DFT results

Q: What does GGA-PBE give for BaGa₂Ge₂ in I4/mmm?
A: The volume per atom is 24.1 Å³ per atom.

Q: What does PBEsol, harmonic give for Rh₂Pt in Pnma (element: Pt)?
A: The lowest Γ-point optical phonon frequency (PBEsol, negative if imaginary) is 90 cm-1, the ω_max(Γ) (PBEsol, no NAC) is 228 cm-1, the lowest phonon frequency at cell-doubling q-points (PBEsol, negative if imaginary) is 53 cm-1, the GGA-PBEsol frequency of the leading phonon instability (negative, 0 if absent) is 0 cm-1, the upper edge of the PBEsol phonon spectrum is 239 cm-1 and the mean vibrational frequency calculated with the PBEsol functional is 161 cm-1.

Task: estimate the r²SCAN, of the electrons alone result for CsRbNa2(O2)2 in P-3m1.
Answer: n 1.656 and double refraction 0.175

Q: What does r²SCAN+rVV10 give for Tl₂I₄O₃ in P1̄?
A: The calculated minimum vertical gap between the valence and conduction bands is 0.90 eV.

Q: What does r²SCAN+rVV10 give for TlSbAs₄S₂ in Pc?
A: The volume per atom is 25.3 Å³ per atom.

Q: What does a learned potential, on a structure that the potential relaxed and DFT didn't give for TcRuAl2 in P4/mmm?
A: The mean atomic volume of the structure optimised with a machine-learned potential and not with DFT is 13.69 Å³ per atom, the MLIP formation energy (MLIP-relaxed structure, no DFT relaxation) is -0.512 eV per atom and the MLP-predicted formation energy with respect to competing phases for a structure relaxed by the MLP only, without DFT is 84 meV/atom.

Q: What does HSE give for Zn12As2S15 in Cm?
A: The calculated minimum vertical gap between the valence and conduction bands is 2.41 eV.

Task: estimate the HSE06+D3 result for Bi(NH3)2I3 in C2/m.
Answer: total magnetic moment per atom 0.00 μ_B/atom

Task: estimate the r²SCAN result for Y₅Pt₄ in P4₁2₁2.
Answer: current spin polarization P (majority minus minority) 0.0 %, ħω_p (minimum over directions) 1.42 eV, max. eigenvalue of the ωp tensor 1.72 eV, ρλ product 35.3 10⁻¹⁶ Ω m², best-axis ρλ product 31.9 10⁻¹⁶ Ω m² and ρλ along the worst axis 44.6 10⁻¹⁶ Ω m²

Task: estimate the r²SCAN result for Ti₂CoCu in P4/mmm.
Answer: volume per atom 13.9 Å³ per atom

Q: What does scattering in proportion to the density of states in r²SCAN with spin-orbit coupling give for Ge₂TeBr₂ in R3̄m (temperature: 600, doping: 20)?
A: The thermopower at 600 K for electron doping of 10²⁰ cm⁻³ in the DOS scattering model is -149 uV/K and the p-type Seebeck coefficient S (10²⁰ cm⁻³, 600 K, DOS-proportional scattering) is 103 uV/K.

Q: What does HSE give for Ca3Bi2Ti3O12 in Ia-3d?
A: The calculated band-gap energy is 3.91 eV.

Q: What does r²SCAN give for GeTe₃I₂ in P3̄m1?
A: The electron effective mass for density of states calculations is 0.35 mₑ, the m*e along the lightest axis is 0.18 mₑ, the electron effective mass in the heaviest direction is 1.21 mₑ, the CB to CB+1 separation ΔE at the CBM k-point is 0.33 eV, the hole density-of-states effective mass is 3.96 mₑ and the minimum eigenvalue of the hole effective-mass tensor is 0.56 mₑ.

Q: What does r²SCAN, of the electrons alone, at long wavelengths give for LiZnP (lithium zinc phosphide) in F4̄3m?
A: The n is 2.960 and the double refraction is 0.000.

Task: estimate the r²SCAN result for LaGaN₂ in I4̄2d.
Answer: electron effective mass m* 0.66 mₑ

Q: What does HSE06+D3 give for C₆H₆N₄ in P1̄?
A: The formation enthalpy is -0.04 eV per atom.

Q: What does r²SCAN give for CsKCl₂F₂ in P4/mmm?
A: The total magnetic moment per atom is 0.00 μ_B/atom.

Q: What does r²SCAN+rVV10 give for La4B2N5 in C2/m?
A: The volumetric mass density is 6.58 g cm⁻³, the energy above the lowest-energy combination of other phases is -1 meV/atom, the cohesive energy is 6.45 eV per atom and the Fermi-level density of states is 0.11 per eV per atom.

Task: estimate the r²SCAN result for Co₂AlGe₂ in P3̄m1.
Answer: volumetric mass density 7.28 g cm⁻³, energy above the lowest-energy combination of other phases 82 meV/atom, cohesive energy 4.34 eV per atom and Fermi-level density of states 0.34 per eV per atom

Task: estimate the G0W0@r²SCAN (with r²SCAN's spin-orbit coupling added) result for TlCl in Pm-3m.
Answer: calculated lowest direct energy gap at the G0W0 level including spin–orbit interaction 3.45 eV and calculated minimum direct gap minus fundamental gap from G0W0 with spin-orbit coupling 0.29 eV

Q: What does DD-r²SCANH with spin-orbit coupling give for K₅SbS₄Cl₂ in Amm2?
A: The calculated band-gap energy is 5.02 eV.

Task: estimate the r²SCAN result for HoAl2 in Fd-3m.
Answer: volumetric mass density 6.12 g cm⁻³, energy above the lowest-energy combination of other phases -93 meV/atom and Fermi-level density of states 0.65 per eV per atom
In experiments on HoAl2 (Fd-3m), the density is 6.095 g/cm³ (X-ray density).

Q: What does optB86b-vdW give for HfH₂Br₂ in P3̄m1?
A: The volumetric mass density is 7.25 g cm⁻³ and the energy above the lowest-energy combination of other phases is 88 meV/atom.

Task: estimate the r²SCAN result for Ba₈CaTe₃O₁₈ in P2₁/c.
Answer: optical permittivity ε_opt 3.76, minimum optical phonon frequency at q = 0 39 cm-1 and highest phonon frequency at Γ with the non-analytical term correction 722 cm-1

Q: What does r²SCAN give for BiTe₂ in P3̄m1?
A: The RMS Fermi velocity vF,rms is 4.84 10⁵ m/s and the average in-plane plasma frequency (r2SCAN) is 3.33 eV.

Task: estimate the r²SCAN result for CsCd₄P₃ in P4/mmm.
Answer: total magnetic moment per atom 0.00 μ_B/atom

Q: What does r²SCAN give for RbLa₂CuTe₂S₂ in Cmcm?
A: The volumetric mass density is 4.98 g cm⁻³ and the cohesive energy is 4.58 eV per atom.

Q: What does r²SCAN+rVV10 give for (HBr)(HI)3 in R3?
A: The formation enthalpy is -0.04 eV per atom.

Task: estimate the r²SCAN with independent particles and HSE06's gap, where absorption reaches 1 per μm result for Ba₂HgAs₂ in Pmmn (gap: HSE06, wavelength: 1310, thickness: 500).
Answer: absorption onset (α = 1 μm⁻¹) 0.95 eV

Q: What does HSE give for V4WO13 in Pm?
A: The calculated band-gap energy is 2.72 eV.

Q: What does r²SCAN give for HgInAlTe₄ in I4̄?
A: The volumetric mass density is 5.88 g cm⁻³, the energy above the lowest-energy combination of other phases is -2 meV/atom and the cohesive energy is 2.67 eV per atom.

Q: What does isotropic Eliashberg theory in PBEsol give for Sc2Tc3Ru in R-3m?
A: The isotropic Eliashberg Tc is 8.8 K.